First-principles data

- gas-phase reaction Mo(Me-amd)3 + NH3 → Mo(NH2)(Me-amd)2 + HMe-amd, Me-amd: N,N'-dimethylacetamidinato: transition-state theory on r²SCAN-D4//PBE0-D3(BJ) (remark: not checked against measurements; the saddle lies below the separated products; a ground state's spin is unsure; the reactants first form a complex; the barrier from the reactants' complex may be much higher) log10 of the pseudo-first-order rate coefficient (s⁻¹) at 200 °C under 100 Pa of the co-reactant -1.6, log10 of the pseudo-first-order rate coefficient (s⁻¹) at 300 °C under 100 Pa of the co-reactant 0.4, log10 of the pseudo-first-order rate coefficient (s⁻¹) at 400 °C under 100 Pa of the co-reactant 1.8
- gas-phase reaction Cu(Me-amd)2 + H2O → Cu(OH)(Me-amd) + HMe-amd, Me-amd: N,N'-dimethylacetamidinato: transition-state theory on PBE0-D3(BJ) (remark: not checked against measurements; the saddle lies below the separated products; the reactants first form a complex; the barrier from the reactants' complex may be much higher) log10 of the pseudo-first-order rate coefficient (s⁻¹) at 200 °C under 100 Pa of the co-reactant 2.5, log10 of the pseudo-first-order rate coefficient (s⁻¹) at 300 °C under 100 Pa of the co-reactant 2.5, log10 of the pseudo-first-order rate coefficient (s⁻¹) at 400 °C under 100 Pa of the co-reactant 2.6
- the gas-phase reaction SnCp2 + H2O → SnCp(OH) + CpH: transition-state theory on PBE0-D3(BJ) (remark: not checked against measurements; the barrier from the reactants' complex may be much higher) log10 of the pseudo-first-order rate coefficient (s⁻¹) at 200 °C under 100 Pa of the co-reactant -2.7, log10 of the pseudo-first-order rate coefficient (s⁻¹) at 300 °C under 100 Pa of the co-reactant -1.9, log10 of the pseudo-first-order rate coefficient (s⁻¹) at 400 °C under 100 Pa of the co-reactant -1.3
- gas-phase reaction TaMe5 + NH3 → TaMe4(NH2) + CH4: transition-state theory on PBE0-D3(BJ) (remark: not checked against measurements; the barrier from the reactants' complex may be much higher) log10 of the pseudo-first-order rate coefficient (s⁻¹) at 200 °C under 100 Pa of the co-reactant -2.1, log10 of the pseudo-first-order rate coefficient (s⁻¹) at 300 °C under 100 Pa of the co-reactant -1.4, log10 of the pseudo-first-order rate coefficient (s⁻¹) at 400 °C under 100 Pa of the co-reactant -0.9